Simulation summary

Crystal & System & Method & Indium-115 quadrupole coupling constant eQV_zz/h [MHz] & Quadrupole asymmetry parameter & net unpaired spin inside the atomic Voronoi polyhedron [electrons] & Site-projected net spin of s character (PAW sphere) [electrons] & p-projected spin magnetization within the atom's PAW sphere [electrons] & d-projected spin magnetization within the atom's PAW sphere [electrons] \\
\hline
c-indium oxide & F-Zn pair (F_O–Zn_In), charge +1, spin 1/2, on the In site with 6 O at a mean 2.19 Å, about C1 symmetry, nucleus: In with 6 O at 2.17 to 2.22 Å, 2.22 Å from the atom with the most spin & hybrid DFT (HSE06) & 152 & 0.21 & -0.004 & -0.003 & -0.003 & 0.001 \\